Calculated properties

Crystal	Space group	Theory	Remark	Energy of formation [eV/atom]
Be2AlRh3	#164	LAK	doubtful: it includes the strain energy of another functional's geometry	-0.76
TaTiC2	R3m	PBEsol	-	-0.14
Ti4Al2CN	#164	PBEsol	-	-1.03
TaCoNiAl	P4mm	SevenNet-0 (machine-learned potential)	-	-0.46
VMoN2	#187	PBEsol	-	-0.93
NiCu	#141	r²SCAN	doubtful: it includes the strain energy of another functional's geometry	0.07
ZrTaNb2N4	#187	r²SCAN	-	-1.42
CsAu3S2	#164	r²SCAN	-	-0.58